When Ta2Cr3Ge [R-3m] is calculated with r²SCAN, the ⟨q_Bader⟩(Ta) is 0.69 e, the ⟨q_Bader⟩(Cr) is -0.10 e and the ⟨q_Bader⟩(Ge) is -1.07 e. When Li3NpN3 [Pm-3m] is calculated with r²SCAN, the net spin moment is 0.0 μB per atom. We ran r2SCAN+rVV10 on Tl4Ag6S5 [P31m] and found that its nearest-neighbour Ag–S distance is 2.38 Å and its nearest-neighbour Tl–S distance is 3.04 Å. We ran HSE06 on TlIn(CO3)2 [C2/c] and found that its theoretical energy gap is 5.4 eV. We ran r²SCAN on PtCuIn4 [P4/mmm] and found that its ε″ (interband, 0.5 eV) is 64, its ε″ (interband, 0.75 eV) is 42, its ε″ (interband, 1 eV) is 27, its ε″ (interband, 1.25 eV) is 17, its ε″ (interband, 1.5 eV) is 13 and its ε″ (interband, 2 eV) is 15. When Sc5CS5 [C2/m] is calculated with r²SCAN, the ε″ (interband, 0.5 eV) is 2.9, the ε″ (interband, 0.75 eV) is 1.8, the ε″ (interband, 1 eV) is 1.4, the ε″ (interband, 1.25 eV) is 1.8, the ε″ (interband, 1.5 eV) is 0.85 and the ε″ (interband, 2 eV) is 3.3. When Cr2RhIr [Cmmm] is calculated with r²SCAN, the volume-specific absorption cross-section σ_abs/V of a small sphere in H₂O (400–700 nm) is 11 μm²/μm³ and the volume-specific absorption cross-section σ_abs/V of a small sphere in H₂O (700–1350 nm) is 3.2 μm²/μm³. When AgTe3I [Pmna] is calculated with r2SCAN+rVV10, the electron effective mass along [001] is 0.29 mₑ, the electron effective mass along the b axis is 0.66 mₑ and the a-axis electron effective mass is 2.2 mₑ. When Ca2ScNbO6 [C2/m] is calculated with r²SCAN, the compression modulus is 168 GPa. When Hf2Pd3 [Cmcm] is calculated with r²SCAN, the bare plasma frequency ωpl is 3.89 eV, the r.m.s. Fermi speed is 4.63 ×10⁵ m/s, the ρλ is 16.1 ×10⁻¹⁶ Ω m², the min. plasma freq. is 3.29 eV, the largest principal value of ωp is 4.16 eV and the resistivity × MFP along the best axis is 13.7 ×10⁻¹⁶ Ω m². We ran r²SCAN on ScMnSi [P4/nmm] and found that its nearest-neighbour Mn–Si distance is 2.51 Å and its nearest-neighbour Sc–Si distance is 2.81 Å. We ran r²SCAN on CeAuGe [P6_3mc] and found that its total DOS at the Fermi energy calculated with SOC is 0.22 per eV per atom.